Calculated properties

PBE0-D3(BJ)//ωB97X-D3(BJ) run on dissociative electron ionisation of an isolated AlF₂ molecule into AlF⁺, atomic fluorine and 2 outgoing electrons (remark: not checked against measurements) finished: 0 K thermochemical threshold energy = 14.09 eV
B2GP-PLYP-D3(BJ)//ωB97X-D3(BJ) run on gas-phase ion-pair formation e⁻ + HfCp2F2 → HfCp2F⁺ + F⁻ + e⁻ (remark: not checked against measurements) finished: 0 K thermochemical threshold energy = 8.70 eV
B2GP-PLYP-D3(BJ)//ωB97X-D3(BJ) run on gas-phase dissociative ionization e⁻ + YCp → Y + Cp⁺ + 2 e⁻ (remark: not checked against measurements; a ground state's spin is unsure; an atom's spin-orbit lowering may be too small) finished: 0 K thermochemical threshold energy = 12.41 eV
r²SCAN-D4//ωB97X-D3(BJ) run on gas-phase dissociative ionization e⁻ + ZrCl4(NHMe2) → ZrCl4⁺ + HNMe2 + 2 e⁻ (remark: not checked against measurements) finished: 0 K thermochemical threshold energy = 12.11 eV